## NiAs-type SnCu(10-10) slab (P63/mmc), 3.5 Å film
LDA results
density of states within about 0.2 eV of the Fermi level: 0.501 states/eV per atom

## monoclinic VNbSe4 (P2/m), freestanding sheet, 2 layers
PBE+D3(BJ) results
remark: doubtful: the k-mesh, or the interpolation on it, may be too coarse
density of states within about 0.2 eV of the Fermi level: 0.526 states/eV per atom
spin polarisation near the Fermi level: 5.19 %

## orthorhombic CaGa(100) slab (Cmcm), 7.9 Å film
vdW-DF-cx results
density of states within about 0.2 eV of the Fermi level: 0.566 states/eV per atom

## orthorhombic WMo(010) slab (Cmmm), 9.0 Å film
r2SCAN results
density of states within about 0.2 eV of the Fermi level: 0.748 states/eV per atom

## α-Ga(010) slab, 11.5 Å film
LDA results
remark: doubtful
density of states within about 0.2 eV of the Fermi level: 0.550 states/eV per atom

## hexagonal Sc2Al(10-10) slab (P63/mmc), 4.2 Å film
LDA results
density of states within about 0.2 eV of the Fermi level: 1.507 states/eV per atom

## tetragonal IrPdGe(100) slab (P4/nmm), 5.8 Å film
PBE results
density of states within about 0.2 eV of the Fermi level: 0.788 states/eV per atom

## orthorhombic TaMo2(100) slab (Fmmm), 6.3 Å film
RPBE results
density of states within about 0.2 eV of the Fermi level: 1.307 states/eV per atom

## In2PSb, (11-20) surface slab, about 8 Å thick (on the ordered crystal's own axes)
PBE results
density of states within about 0.2 eV of the Fermi level: 0.448 states/eV per atom

## PdAu (R-3m), (11-20) surface, 8.6 Å film
PBE results
density of states within about 0.2 eV of the Fermi level: 1.023 states/eV per atom

## Sn3CGe2 (P3m1), (11-20) surface, 6.1 Å film
r2SCAN results
remark: doubtful
density of states within about 0.2 eV of the Fermi level: 0.225 states/eV per atom

## TiRuO4, (010) surface slab, about 13 Å thick ({110} on the underlying tetragonal axes)
PBEsol results
density of states within about 0.2 eV of the Fermi level: 0.554 states/eV per atom
spin polarisation near the Fermi level: -12.46 %
largest spin moment on one atom: 0.378 μB

## tetragonal AlSb(100) slab (I-4m2), 10.9 Å film
PBE results
density of states within about 0.2 eV of the Fermi level: 0.433 states/eV per atom

## NbTa (Cmmm), (100) surface, 6.5 Å film
PBE results
density of states within about 0.2 eV of the Fermi level: 1.434 states/eV per atom

## MoSi2-type AlAu2(001) slab, 4.4 Å film
r2SCAN results
remark: doubtful
density of states within about 0.2 eV of the Fermi level: 0.346 states/eV per atom

## ruthenarsenite (RuAs)
PBEsol results
density of states within about 0.2 eV of the Fermi level: 0.656 states/eV per atom

## Hf2TiC3 (Immm), (001) surface, 4.8 Å film
r2SCAN results
density of states within about 0.2 eV of the Fermi level: 0.397 states/eV per atom

## rhombohedral Zr2CN (R-3m)
LDA results
density of states within about 0.2 eV of the Fermi level: 0.253 states/eV per atom
mean Fermi velocity: 8.129 10⁵ m/s

## WC-type NbN (P-6m2), (11-20) surface, 10.3 Å film
PBEsol results
density of states within about 0.2 eV of the Fermi level: 0.466 states/eV per atom

## trigonal Hf2ZrC3 (P-3m1)
r²SCAN+rVV10 results
density of states within about 0.2 eV of the Fermi level: 0.122 states/eV per atom

## tetragonal WSi2(110) slab (I4/mmm), 11.3 Å film
PBEsol results
density of states within about 0.2 eV of the Fermi level: 0.475 states/eV per atom

## C49 TiSi2(001) slab (Cmcm), 5.4 Å film
LDA results
density of states within about 0.2 eV of the Fermi level: 0.513 states/eV per atom

## CaZn2Si2 (Imm2)
PBE results
density of states within about 0.2 eV of the Fermi level: 0.247 states/eV per atom

## In, (110) surface slab, about 13 Å thick, with W for the outermost In
PBEsol results
density of states within about 0.2 eV of the Fermi level: 1.141 states/eV per atom